Simulation summary

Task: estimate the a collision-limit estimate on PBE0-D3(BJ) result for the gas-phase reaction SiCl3(NCO) → SiCl3 + NCO (remark: not checked against measurements).
Answer: log10 k_∞ (s⁻¹), upper bound, 200 °C -34.6, log10 k_∞ (s⁻¹), upper bound, 300 °C -25.4 and log10 k_∞ (s⁻¹), upper bound, 400 °C -18.9

Task: estimate the detailed balance with unit sticking on rev-vdW-DF2 result for the N2O/Rh(111) adsorption system (remark: this method missed its lab check on binding energies).
Answer: log10(k_d/s⁻¹) for desorption at 200 °C 10.1, log10(k_d/s⁻¹) for desorption at 300 °C 11.2 and log10(k_d/s⁻¹) for desorption at 400 °C 11.9

Q: What does ωB97X-D3(BJ) give for the gas-phase reaction C6H5NH2 + Si(OCH3)(OSiH3)3 → CH3OH + Si(OSiH3)3(NHC6H5) (second reactant: a molecular model of a methoxy group; surface modeled: silica)?
A: The entropy of the singlet transition state relative to the separated reactants at 298 K and 1 bar is -254.1 J/(mol K) and the vibrational zero-point component of Δ‡H on the singlet PES referenced to the separated reactants is 12.6 kJ mol⁻¹.

Q: What does scalar-relativistic r²SCAN give for an isolated pair of neutral He and Ir atoms (lowest electronic state found, spin-unrestricted)?
A: The ⟨S**2⟩ at r = 2.4 Å is 3.75, the ⟨S**2⟩ at r = 2.6 Å is 3.75 and the ⟨S**2⟩ at r = 2.8 Å is 3.75.

Task: estimate the r²SCAN ΔSCF on r²SCAN+rVV10 geometries result for a Si atom (in SiH; bonded to H, and to 3 Ru of the surface) of the adsorbed product of the step SiH3(NiPr2) → SiH3* + NiPr2* on bare Ru(0001) slab (coverage 0.99 per nm²) (remark: not checked against measurements; the product may have lower forms).
Answer: Si 2p3/2 CLS (reference: Si bonded to 3 H and N in SiH3(NiPr2) gas, WF of the adsorbate-free surface added) -1.57 eV, initial-state part of the Si 2p3/2 shift (relative to Si bonded to 3 H and N in gaseous SiH3(NiPr2), after adding the adsorbate-free surface's work function) 1.72 eV and final-state (screening) part of the Si 2p3/2 shift (relative to Si bonded to 3 H and N in gaseous SiH3(NiPr2), after adding the adsorbate-free surface's work function) -3.29 eV

Q: What does HSE06 give for a Ge-on-As substitution (Ge_As) in ZB gallium monoarsenide (in its lowest form at each charge)?
A: The trace of the relaxation volume tensor for q = -1, E_F at the VBM is 1.8 Å³, the relaxation volume in charge state -1 with the Fermi level at the conduction band minimum is -17.0 Å³, the ∂E^f/∂ε_biax, (001) plane, tensile ε > 0, q = -1, E_F = VBM is -9 meV/% and the slope of defect formation energy vs. tensile strain, uniaxial stress along [110], charge -1, Fermi level at the valence band edge is -4 meV/%.

Q: What does LAK on r²SCAN geometries give for an O atom (bonded to 2 In, 1 Ga and 1 Zn; 3.43 Å from the defect) at an O vacancy (charge +2; the missing O was bonded to 3 In and 1 Ga; nearest metals In at 2.0 Å, In at 2.2 Å, Ga at 2.8 Å, In at 2.8 Å and In at 3.5 Å) in amorphous InGaZnO4 generated with a cooling rate of 270 K/ps (remark: such values missed their lab check; a learned potential made the glass; the structure isn't a minimum in HSE06; includes a lasting rearrangement of the glass)?
A: The ¹⁷O C_Q is 3.79 MHz.

Q: What does r²SCAN molecular dynamics give for the O knock-on in Al2O3 (aluminum(III) oxide) (corundum structure, bonded to 4 Al, 190-atom cell at 0 K, kicked about 3° off [11-20], 24° from pointing at a bonded neighbour, on a line that passes 0.2 Å from the O atom 4.8 Å ahead, one trajectory after a recoil of 42.8 eV)?
A: The PKA kinetic energy at t = 28.74 fs is 3.30 eV, the PKA kinetic energy at t = 42.77 fs is 0.31 eV, the PKA kinetic energy at t = 61.84 fs is 0.26 eV, the PKA kinetic energy at t = 94.38 fs is 0.29 eV, the PKA kinetic energy at t = 138.94 fs is 0.16 eV and the PKA kinetic energy at t = 210.92 fs is 0.16 eV.

Task: estimate the r2SCAN result for an unsupported (111) film with a thickness of 0.71 nm, made of Al3Sc (scandium trialuminide) in Pm-3m (3 atomic layers, with 3.5 Cl atoms/nm² adsorbed in an ordered layer on the top face).
Answer: density of states at the Fermi energy per conductor atom 0.479 states/(eV atom)

Task: estimate the r²SCAN+rVV10 result for the reaction Al(CH3)3(g) → Al(CH3)2* + CH3* (dissociative adsorption) at the two atoms of one dimer (bare Si and bare Si) on otherwise Cl-covered Si(001)-2×1 (2.36 nm² cell) (remark: its k-points omit Γ, so the gap may be too wide).
Answer: E_HOMO − E_vac of the slab before the reaction step -6.06 eV and slab ε_LUMO referenced to the vacuum level (before reaction) -4.90 eV

Q: What does binary-encounter-Bethe (BEB) theory on Hartree-Fock orbitals with an ωB97M-V threshold give for gaseous AlMeCl2 (name: dichloro(methyl)aluminium) (remark: not checked against measurements)?
A: The total electron-impact ionization cross section at 12 eV is 0.0880 Å², the total electron-impact ionization cross section at 15 eV is 1.21 Å², the total electron-impact ionization cross section at 20 eV is 4.21 Å², the total electron-impact ionization cross section at 30 eV is 8.11 Å², the total electron-impact ionization cross section at 50 eV is 11.1 Å² and the total electron-impact ionization cross section at 70 eV is 11.6 Å².

Task: estimate the rev-vdW-DF2 result for SiF2* dissociation to SiF* and F* on NiSi(010) with mixed Ni/Si termination (indexed with b < a < c) (remark: not checked against measurements).
Answer: reaction energy for separately adsorbed reactants and products -0.41 eV

Task: estimate the r²SCAN on HSE06 geometries result for a Cr-on-Si substitution (Cr_Si) in beta-trisilicon tetranitride in P6_3/m (charge -2, spin 2, about Cs symmetry).
Answer: total spin-up minus spin-down population of the Cr atoms 3.42 electrons, total spin-up minus spin-down population of the N atoms 0.37 electrons and total spin-up minus spin-down population of the Si atoms 0.21 electrons

Task: estimate the r²SCAN+rVV10 result for B2H6 adsorption complex on hydroxylated rutile SnO2(110) (4.7 terminal OH/nm², 4.7 bridging OH/nm²) (coverage 0.78 per nm², intact).
Answer: shortest adsorbate-surface H···H contact (non-bonded) 2.08 angstrom and largest B-H bond length change upon adsorption 0.004 angstrom

Q: What does HSE06 give for interstitial oxygen in amorphous indium gallium zinc oxide (In:Ga:Zn = 1:3:6) (at a site where it rests at charge 0 as a peroxide ion, with O bonded to Ga at 1.94 Å, Ga at 1.97 Å, Zn at 2.35 Å, and O bonded to Zn at 2.06 Å, Zn at 2.32 Å, Zn at 2.49 Å, Fermi level at the conduction band minimum, against ½O2) (remark: a learned potential made the glass; not checked against measurements, and a related check on crystals missed; a single hole may be bound too weakly; one site in one model; a lower form of another sort isn't counted)?
A: The formation energy at charge -1 is 0.21 eV.

Task: estimate the ωB97X-D3(BJ) result for gaseous WOBr3 (name: tribromooxotungsten).
Answer: lowest spin population on an individual bromine atom from Hirshfeld analysis 0.04 and highest Hirshfeld-partitioned spin population at a single Br center 0.11

Task: estimate the optB88-vdW//rev-vdW-DF2 result for Zn(C2H5)(acac) adsorbed on Ni(111) (acac: acetylacetonate) (remark: the same calculation in rev-vdW-DF2 missed its lab check; some starts fell apart, so it may be short-lived).
Answer: adsorption energy E_ads (negative = bound) -2.00 eV and formation energy relative to Zn(s), CH4(g), H2O(g) and H2(g) 4.79 eV

Q: What does scalar-relativistic MP2 give for a gaseous Zr(g) atom (lowest spin-unrestricted state found)?
A: The net number of unpaired spins is 2.

Task: estimate the r2SCAN result for an O atom (bonded to 3 In and 1 Ga; 3.45 Å from the defect) at an O vacancy holding one H (charge -1; as H on metal; the missing O was bonded to 1 Ga and 2 Zn; nearest metals Zn at 1.6 Å, Zn at 1.9 Å, Ga at 2.0 Å, Zn at 2.9 Å and Ga at 3.3 Å) in amorphous In-Ga-Zn oxide (In:Ga:Zn = 1:1:2) (remark: not checked against measurements; a learned potential made the glass; it may ionize in a larger cell; metals trap two of the electrons, and in HSE06 such forms are almost never as stable as charge +1; without the cell's charged background, about 0.2 eV higher per unit of positive charge; with the core hole its sign may differ).
Answer: O 1s binding energy shift without final-state effects, relative to the O average in the defect-free film 0.35 eV and initial-state chemical shift of the O 1s XPS binding energy from the same atom's defect-free value -0.01 eV

Task: estimate the HSE06 result for LiIr in P-6m2 (remark: not checked against measurements).
Answer: ballistic-limit conductance per cross-sectional area, current crossing the (0001) plane 0.0629 ×10¹⁵ S/m², ballistic-limit conductance per cross-sectional area, current crossing the (10-10) plane 1.13 ×10¹⁵ S/m², ballistic-limit conductance per cross-sectional area, current crossing the (11-20) plane 1.20 ×10¹⁵ S/m², ballistic-limit conductance per cross-sectional area, current crossing the (10-11) plane 1.01 ×10¹⁵ S/m² and average Sharvin conductance per unit area over all plane orientations 0.922 ×10¹⁵ S/m²

Task: estimate the HSE06 result for P42/nmc-phase HfO2 with 6.25% Y and 6.25% Gd cation substitution, compensated by vacancies on 3.12% of the O sites (stress-free, one quasi-random Hf28Y2Gd2O62 cell) (remark: not checked against measurements; the tetragonal cell is distorted, and is tetragonal only on average).
Answer: average high-frequency dielectric constant ε_∞ 4.35

Task: estimate the r²SCAN with spin–orbit coupling result for Au5Sr in P6/mmm (remark: not checked against measurements).
Answer: spin-summed Fermi surface area 21.0 Å⁻², mean Fermi velocity v_F 9.05 ×10⁵ m/s and density of states at the Fermi level 0.344 states/(eV atom)

Task: estimate the r²SCAN+rVV10 result for the layered Ruddlesden-Popper perovskite Ba3Hf2O7 ((001) film at 0% biaxial strain, space group I4/mmm) (remark: not checked against measurements).
Answer: effective coordination number of Hf 6, maximum atomic displacement of Hf relative to its ideal position 0.03 angstrom and maximum atomic displacement of O relative to its ideal position 0.03 angstrom

Q: What does r2SCAN give for a Ga atom (neighbours O at 1.85, 1.86, 1.91 and 1.96 Å; nearest metal Ga at 2.78 Å; 1.59 Å from the defect) at an O vacancy (charge +1; the missing O was bonded to 2 Ga and 1 Zn; nearest metals Ga at 1.6 Å, Ga at 1.7 Å, Zn at 2.2 Å, Ga at 2.9 Å and Ga at 3.2 Å) in amorphous Ga-Zn oxide (Ga:Zn = 5:1) (remark: a learned potential made the glass; this form is never the stable one in HSE06)?
A: The integrated s spin density within the atom's PAW sphere is 0.044 electrons, the on-site p spin magnetisation within the PAW radius is 0.045 electrons and the n_d↑ − n_d↓ in the atom's PAW sphere is 0.013 electrons.

Q: What does PBEsol give for Cl substituting for Al at the coincidence interface of NiAl(110) with Si-terminated 3C-SiC(111) (one solute atom per 1.16 nm², matched at 10:14 surface cells, rotated by 10.9°, SiC strained by 1.4% and -0.6%) (remark: the same calculation in r2SCAN missed its lab check; an idealized interface, with no sites tried inside the SiC; includes a transfer of charge that parted faces wouldn't have)?
A: The solute-induced change in the work of separation per solute atom in the Rice-Wang model, solute on the SiC side after fracture (negative = embrittling) is -1.96 eV.

Task: estimate the optB88-vdW//r²SCAN+rVV10 result for the reaction RuCp2 → C10H9Ru* + H* (by C-H scission; RuCp2 = bis(cyclopentadienyl)ruthenium) at a full inhibitor layer of pyridine (bound by pyridine → C5H4N* + ½ H2; 4.7 per nm²) on Cu(111) (clean surface) (1.48 nm² cell) (remark: not checked against measurements; from a constrained structure, not a true saddle; the inhibitors move aside, over an unknown barrier).
Answer: apparent activation energy relative to the separated reactants 4.01 eV, E_TS − E_IS, with the adsorbed state as initial state (IS) 4.73 eV and inhibitor-induced shift in transition-state energy (inhibited minus uninhibited surface, each at its best site) 3.61 eV

Q: What does r2SCAN give for Sn substituting for Si at the Σ11 (113)[1-10] symmetric tilt grain boundary in fluorite CoSi2 (one solute atom per 0.94 nm²) (remark: not checked against measurements)?
A: The ΔE_seg for the lowest-energy segregation site, bulk CoSi2 substitutional reference (negative = attractive) is -0.94 eV.

Q: What does binary-encounter-Bethe (BEB) theory on Hartree-Fock orbitals with an ωB97M-V threshold give for gaseous PHCl (name: chlorohydridophosphorus) (remark: not checked against measurements)?
A: The ionization rate constant K_iz for Maxwellian electrons at T_e = 2 eV is 2.4e-16 m³/s, the ionization rate constant K_iz for Maxwellian electrons at T_e = 3 eV is 1.8e-15 m³/s, the ionization rate constant K_iz for Maxwellian electrons at T_e = 5 eV is 1.1e-14 m³/s and the ionization rate constant K_iz for Maxwellian electrons at T_e = 10 eV is 5.5e-14 m³/s.

Q: What does BEEF-vdW on rev-vdW-DF2 geometries give for an ordered monolayer of the carboxylic acid C13H10O2 (R-COOH → RCOO* + H*, R = biphenyl-4-yl, H* on a surface anion) on bare Cu2O(111) (4.84 molecules per nm², 3 per cell) (remark: this kind of calculation missed its lab check; such changes were mostly too negative; a non-stoichiometric surface may be more stable; not every molecule is bonded to the surface; protons moved, so the layer isn't quite the equation's product; includes a rearrangement of the surface)?
A: The ΔWF upon coating (vacuum-level offset, band bending not included) is -1.92 eV.

Task: estimate the HSE06 ΔSCF on r²SCAN+rVV10 geometries result for an O atom (in Cl3H2Hf2O3; bonded to H and 2 Hf) of the adsorbed product of the step Hf-O-H* + HfCl4 → Hf-O-HfCl3* + HCl (earlier: HfCl4 binds at O-H and loses Cl as HCl, then H2O replaces the grafted group's Cl with OH, releasing HCl (three times)) on α-cristobalite SiO2(101) slab with single (Q3) silanols at a coverage of 4.9 nm⁻² (coverage 0.61 per nm²) (remark: its lab check passed, but had no case like this; the product may have lower forms).
Answer: O 1s XPS binding energy referred to the vacuum level of the surface before adsorption and calibrated to a single measured peak 538.56 eV and E_B(O 1s) − E_B(substrate O 1s) 0.61 eV

Q: What does r²SCAN+rVV10 give for tetragonal P42/nmc ZrO2 with Gd substituting 12.5% of the cation sites and charge-compensating vacancies on 3.12% of the O sites (clamped to the polar phase's (001) plane at -2% biaxial strain, in its own lowest orientation, one quasi-random Zr28Gd4O62 cell) (remark: not checked against measurements)?
A: The smallest pseudocubic lattice constant is 5.008 angstrom, the second-longest pseudocubic lattice parameter is 5.187 angstrom and the longest pseudocubic lattice constant is 5.198 angstrom.

Q: What does transition-state theory with Eckart tunneling on r²SCAN-D4//ωB97X-D3(BJ) (ωB97X-V for some structures) give for the gas-phase oxygen transfer Ru(C6H6) + N2O → RuO(C6H6) + N2 (remark: the same calculation in ωB97M-V missed its lab check on rates; needs a change of spin, so may be far slower; overstated, as the saddle lies below the reactants; a path in another spin may be far faster)?
A: The log10 k_HPL (singlet pathway, T = 100 °C, k in cm³/molecule/s) is -9.4, the log10 k_HPL (singlet pathway, T = 200 °C, k in cm³/molecule/s) is -9.6, the log10 k_HPL (singlet pathway, T = 300 °C, k in cm³/molecule/s) is -10.2 and the log10 k_HPL (singlet pathway, T = 400 °C, k in cm³/molecule/s) is -10.7.